Compound & Space group & System & Method & Remark & Result & lab value \\
\hline
BaHfWN4 & P21/m & - & r²SCAN & - & computed maximum bandgap in the neighbourhood of the Fermi energy 2.351 eV; computed highest occupied to lowest unoccupied eigenvalue gap 2.351 eV & - \\
monoclinic ordered CuIn$_{0.5}$Al$_{0.5}$O$_2$ & #12 & - & B3LYP & - & computed maximum bandgap in the neighbourhood of the Fermi energy 2.761 eV; computed highest occupied to lowest unoccupied eigenvalue gap 2.761 eV & - \\
orthorhombic nickel(II) selenite & #62 & - & HSE06 & not the ground state & computed maximum bandgap in the neighbourhood of the Fermi energy 4.189 eV; computed highest occupied to lowest unoccupied eigenvalue gap 4.189 eV; largest on-site spin moment 1.769 Bohr magnetons & ordered moment = 2.11 μB (perovskite, for Ni, 2.3 K, neutron powder diffraction) \\
monoclinic ordered GeSe$_{0.4}$Te$_{0.6}$ & #8 & neutral $\mathrm{Vac_{Ge}}$ center (site 5 of 5), calculated in a cell of 30 atoms & r2SCAN-L & - & computed maximum bandgap in the neighbourhood of the Fermi energy 0.643 eV; computed highest occupied to lowest unoccupied eigenvalue gap 0.000 eV & - \\